DFT results

Calculations on Ga₂AlPAs₂ (No. 44) with DFT (LDA) yield a mean electron mass of 0.08 electron masses.